First-principles data

## aqueous-phase [WO(C6H4O2)(C6H5O2)2], distorted octahedral, singlet, ligand bound by 4 phenolic O and 1 phenolic OH, protonated at coordinated phenolic O and phenolic O; ligand, in any protonation state: catecholate
B3LYP-D4/C-PCM with no outer waters results
shortest bond length from W to the ligand's phenolic O: 1.893 Å
longest bond length from W to the ligand's phenolic O: 1.987 Å
bond length from W to the ligand's phenolic OH: 2.409 Å
r(W-oxo): 1.717 Å

## β-Si3N4, complex of H in an interstitial position and H in an interstitial position, net spin 1 μB at charge -1 and 0 μB at charge -2, in a metastable form at charge -2
r²SCAN results
remark: one charge is never the lowest (negative U); the pair isn't bound at some charges; such energies were too low in their lab check
vertical photoionisation energy for electron release from charge state -2: 2.19 eV
vertical emission energy for radiative hole capture at charge state -2: 2.80 eV

## Si(100)-2×1 with the dangling bond of every dimer atom saturated by one I, etch step (*Si)2(*SiI)SiI + H2O(g) → (*Si)2(*SiI)Si(OH) + HI(g) (H2O replacing I), 1.18 nm² cell
r2SCAN+rVV10 results
remark: includes the strain of a crowded layer; its k-points omit Γ, so the gap may be too wide
vacuum-aligned lowest unoccupied level of the product slab, free of gaseous products: -4.12 eV

## reaction Mo((CH3)3CN)2(N(CH3)2)2* → Mo(CH3C(CH2)(CH3)N)((CH3)3CN)(N(CH3)2)2* + H* on Si-terminated tetragonal MoSi2(112) precovered with 1.8 (CH3)3CN per nm², 1.65 nm² cell
harmonic transition-state theory on RPBE//rev-vdW-DF2 results
remark: the surface itself rearranges; may be too fast, as any rise to the separated fragments isn't counted; the reactant is unbound in this method, so this means little
log10(kf/s⁻¹) at 200 °C: -7.8
log10(kf/s⁻¹) at 300 °C: -4.1
log10(kf/s⁻¹) at 400 °C: -1.5

## decomposition of surface-bound SiH3CH3 to surface-bound SiH2CH3 and H on Si-terminated PtSi(011) (b < a < c) bearing an F precoverage of 5.1 per nm², 1.58 nm² cell
harmonic transition-state theory on rev-vdW-DF2 results
remark: this method missed its lab check on clean surfaces' barriers; any barrier to entering the layer is left out
log₁₀ of the reaction probability per gas-surface collision at 300 °C, without blocking by the layer: -3.7

## amorphous In-Ga-Zn-O (In:Ga:Zn = 1:1:2), O atom (neighbours Ga at 1.86 Å (which has 4 O), Zn at 1.94 Å (4 O), Zn at 2.01 Å (4 O), In at 2.32 Å (6 O)), defect-free, quenched sample 7
r²SCAN results
remark: not checked against measurements; a learned potential made the glass
initial-state chemical shift of the O 1s binding energy from its mean in the defect-free film: 0.30 eV

## Nb4N3 [I4/mmm], Mg on Nb's site, the lowest of the inequivalent sites
r²SCAN results
Mg Bader charge: 1.70 e
μ(Mg): 0 μB
relaxation volume ΔV_rel: -1.0 Å3
shortest Mg-N interatomic distance: 2.16 Å

## InP [P63mc], wurtzite structure, in tension along [10-10], other stresses relaxed
GGA-PBEsol results
true stress at 15% elongation: 10.9 GPa
true stress at 17.5% elongation: 11.7 GPa
true stress at 20% elongation: 11.9 GPa
true stress at 22.5% elongation: 11.7 GPa
true stress at 25% elongation: 8.25 GPa

## protolytic elimination of HCl from MoO2(OH)Cl + H2O to form MoO2(OH)2 in the gas phase
transition-state theory with Eckart tunneling on PBE0-D3(BJ)//ωB97X-D3(BJ) results
remark: the same calculation in ωB97M-V missed its lab check on rates
log10 k_HPL at 100 °C (k in cm³/molecule/s): -19.7
log10 k_HPL at 200 °C (k in cm³/molecule/s): -18.4
log10 k_HPL at 300 °C (k in cm³/molecule/s): -17.6
log10 k_HPL at 400 °C (k in cm³/molecule/s): -16.9

## a single Zr adatom on Pd(111)
RPBE results
remark: the same calculation in r2SCAN+rVV10 missed its lab check on barriers; the slab's magnetism may be an artefact
adatom migration barrier for hopping in the most favourable direction: 0.098 eV

## amorphous InGaZnO4 surface at a coverage of 6.9 OH per nm², surface O atom (bonded to Ga and In, and to Ta of the adsorbate; 0.4 Å below the adsorbate-free surface's top heavy atom) beside the adsorbed product of the step O-Ta(NtBu)(NEt2)2* + H2O → O-Ta(NtBu)(NEt2)(OH)* + HNEt2 (earlier: Ta(NtBu)(NEt2)3 binds at O-H and loses NEt2 as HNEt2), coverage 0.86 per nm²
r2SCAN+rVV10 results
remark: one small patch, and a learned potential made the glass; the surface is metastable, as it has a lower form; the product may have lower forms
r(O-Ga): 1.90 Å
r(O-In): 2.04 Å
r(O_surf–Ta_ads): 2.07 Å

## Ga-Zn-O in the amorphous phase (Ga:Zn at. ratio 2:1), Ga atom (bonded to 4 O; 3.52 Å from the defect) at an O vacancy holding two H (charge 0; as two H on metals; the missing O was bonded to 3 Ga; nearest metals Ga at 1.8 Å, Ga at 2.1 Å, Ga at 2.2 Å, Zn at 3.4 Å and Ga at 3.5 Å)
r²SCAN results
remark: not checked against measurements; a learned potential made the glass; with the core hole its sign may differ
initial-state chemical shift of the Ga 1s binding energy from its mean in the defect-free film: 0.22 eV
Ga 1s binding energy shift in the initial-state approximation, relative to the same atom without the defect: 0.09 eV

## CHOH adsorbed on Mo(321) precovered with 2.4 (Cp) per nm², 1.67 nm² cell
RPBE//rev-vdW-DF2 results
remark: the same calculation in rev-vdW-DF2 missed its lab check on clean surfaces; the layer has a lower arrangement that the search missed; the clean surface's cell may differ in width
shift in adsorption energy vs. the clean surface (positive if weaker): 0.11 eV

## Si2N2O [Cmc21], Cr on the Si site, net spin 3 μB at charge -1 and 4 μB at charge -2
HSE results
remark: such energies were too low in their lab check
vertical emission energy for radiative electron capture at charge state -1: 0.58 eV
vertical photoionisation energy for electron release from charge state -2: 2.54 eV
vertical emission energy for radiative hole capture at charge state -2: 4.05 eV
vertical excitation energy from the VBM to the defect level, initial charge state -1: 6.02 eV

## monoclinic HfO2 [P21/c], La on Hf's site next to Zr on Hf's site, net spin 2 μB at charge +1 and 1 μB at charge 0
HISS results
remark: from an extrapolated curve; such values missed their lab check
E_rel (q = +1, from the q = 0 geometry): 1.28 eV
S (q = +1, from the q = 0 geometry): 31

## reaction SiN(CH3)2* → N(CH3)2* + Si* on Ru/Si-terminated CsCl-type RuSi(110) precovered with 14.4 Si per nm², 0.97 nm² cell
optB88-vdW//rev-vdW-DF2 results
remark: not checked against measurements; the surface itself rearranges; an adsorbed state may be short-lived
reaction energy with each species adsorbed separately: 0.02 eV